First-principles data

formula, symmetry, case, functional, lattice constant a [Å], lattice constant b [Å], lattice constant c [Å], density [g/cm³], mean distance to the nearest neighbour [Å], shortest distance from In to its first shell of neighbours [Å]
Ga3InSb4, "Amm2, #38", under an applied pressure of 4 GPa, r²SCAN, 4.312, 8.637, 12.21, 5.925, 2.619, 2.717